According to TASK, a neutral Sb antisite on the S site (next to 1 H) in HSbS2 (P-1, triclinic) (supercell size: 32 atoms) (remark: doubtful) has a total magnetic moment per cell of 1 μ_B.
According to r2SCAN+D3(BJ)-ATM, a Cl substitutional on O (4-fold site) in Na4MoN2O2 (P-1, triclinic) (sublattice concentration 1/8) has a total magnetic moment per cell of 1 μ_B.
At the LDA level, a Rh substitutional on Cd in cinnabar-phase CdTe (sublattice concentration 1/12) (remark: doubtful) shows a total magnetic moment per cell of 0.270 μ_B and a maximum atom-resolved spin moment of 0.092 μ_B.
At the LDA level, Pd substituting for Ta in Ta2O5 (Cmmm) (1 in 8) shows a total magnetic moment per cell of 0.962 μ_B and a maximum atom-resolved spin moment of 0.198 μ_B.
According to GGA-PBEsol, Ta substituting for Ti in TiV2MoO6 (R3) (1 in 4) (remark: doubtful) has a total magnetic moment per cell of 9 μ_B and a maximum atom-resolved spin moment of 1.540 μ_B.
At the GGA-PBEsol level, Co substituting for Pd in Ba4PdP2 (I-42d) (1 in 4) (remark: doubtful) shows a total magnetic moment per cell of 1.081 μ_B.
According to SCAN+rVV10, Mg substituting for Bi in demicheleite-(Cl) (BiSCl) (Pnma) (25% Mg) has a total magnetic moment per cell of 1 μ_B and a maximum atom-resolved spin moment of 0.410 μ_B.
At the GGA-PBEsol level, a neutral Cs vacancy defect (6-fold site) in glaserite-type Cs1.5Na0.5MoO4 (supercell size: 28 atoms) shows a total magnetic moment per cell of 1.001 μ_B and a maximum atom-resolved spin moment of 0.194 μ_B.
According to GGA-PBEsol, a Zn substitutional on Ge in spinel Ni2GeO4 (sublattice concentration 1/4) has a total magnetic moment per cell of 14 μ_B and a maximum atom-resolved spin moment of 1.469 μ_B.
According to mBJ, an Y substitutional on Ca in perovskite RbCaH3 (12.5% Y substitution) (remark: doubtful) has a total magnetic moment per cell of 0.000 μ_B and a maximum atom-resolved spin moment of 0.000 μ_B.
According to r²SCAN, a Hf substitutional on Sc in ScZrRuIn (P4mm, tetragonal) (sublattice concentration 1/8) (remark: doubtful) has a total magnetic moment per cell of 0.127 μ_B and a maximum atom-resolved spin moment of 0.015 μ_B.
According to HISS, W substituting for Cr (site 1 of 2) in Cr2HfZrN4 (R3m) (1 in 8) has a total magnetic moment per cell of 16.21 μ_B and a maximum atom-resolved spin moment of 2.547 μ_B.
According to GGA-PBEsol, a neutral In vacancy defect (site 1 of 4) in ordered In0.8Al0.2P0.4As0.6 (Cm, monoclinic) (supercell size: 30 atoms) (remark: doubtful: the moment doesn't fit the electron count, so bands are partly filled on this k-mesh) has a total magnetic moment per cell of 0.552 μ_B and a maximum atom-resolved spin moment of 0.076 μ_B.
According to AM05, a Br substitutional on O (site 2 of 4) in SiO2 (Cc, monoclinic) (sublattice concentration 1/24) has a total magnetic moment per cell of 1.001 μ_B and a maximum atom-resolved spin moment of 0.257 μ_B.
According to mTASK, a neutral Zr vacancy defect in ordered Hf0.5Zr0.5O2 (I41md, tetragonal) (supercell size: 48 atoms) has a total magnetic moment per cell of 4.007 μ_B and a maximum atom-resolved spin moment of 0.760 μ_B.
According to r²SCAN, Sc substituting for Mo in scheelite-type SrMoO4 (I41/a) (1 in 4) has a total magnetic moment per cell of 3 μ_B and a maximum atom-resolved spin moment of 0.576 μ_B.
At the mBEEF level, a Fe substitutional on Pt (site 1 of 2) in a sheet of TiSnPt2Se8 (sublattice concentration 1/6) shows a total magnetic moment per cell of 2 μ_B and a maximum atom-resolved spin moment of 2.019 μ_B.
At the r2SCAN+D3(BJ) level, a vanadium substitutional on Hf (site 2 of 3) in ordered Hf0.75Zr0.25S1.25Se0.75 (P3m1, trigonal) (sublattice concentration 1/9) (remark: doubtful: the moment doesn't fit the electron count, so bands are partly filled on this k-mesh) shows a total magnetic moment per cell of 1.224 μ_B and a maximum atom-resolved spin moment of 1.362 μ_B.
At the r2SCAN+D3(BJ) level, a Hg substitutional on Ga (site 2 of 2) in CaGa4O7 (C2/c, monoclinic) (sublattice concentration 1/8) shows a total magnetic moment per cell of 1 μ_B and a maximum atom-resolved spin moment of 0.509 μ_B.
At the WC level, a Pt substitutional on Y in rock-salt YN (Fm-3m, cubic) (sublattice concentration 1/16) (remark: doubtful) shows a total magnetic moment per cell of 0.410 μ_B and a maximum atom-resolved spin moment of 0.205 μ_B.
According to r2SCAN+rVV10, Zn substituting for W in 2H-WS2 (P63/mmc) (1 in 8) (remark: doubtful: the moment doesn't fit the electron count, so bands are partly filled on this k-mesh) has a total magnetic moment per cell of 0.802 μ_B and a maximum atom-resolved spin moment of 0.077 μ_B.
According to r²SCAN, a vanadium substitutional on Sc in wolframite-type ScTaO4 (sublattice concentration 1/4) has a total magnetic moment per cell of 2 μ_B and a maximum atom-resolved spin moment of 1.654 μ_B.
At the GGA-PBEsol level, Au substituting for Mo (6-fold site) in β′-MoO3 (P21/c) (1 in 8) (remark: doubtful: the moment doesn't fit the electron count, so bands are partly filled on this k-mesh) shows a total magnetic moment per cell of 0.778 μ_B and a maximum atom-resolved spin moment of 0.205 μ_B.
According to GGA-PBEsol, the neutral Ne interstitial in Cs2V5O13 (I4mm, tetragonal) (supercell size: 40 atoms) (remark: doubtful: the moment doesn't fit the electron count, so bands are partly filled on this k-mesh) has a total magnetic moment per cell of 1.556 μ_B and a maximum atom-resolved spin moment of 0.355 μ_B.